Computed values

Mg1 O2 Zn1 (P4/mmm), +2.4% biaxial strain in the (001) plane, other dimensions held; PBEsol; computed bandgap 1.29 eV; vs experimental value: Mg0.5Zn0.5O (alloy): band gap = 4.5 eV (film, metastable solid solution)
Al1 In2 N3 (P3̄m1), +2.4% uniaxial strain along [0001]; HSE06@PBE; computed bandgap 1.90 eV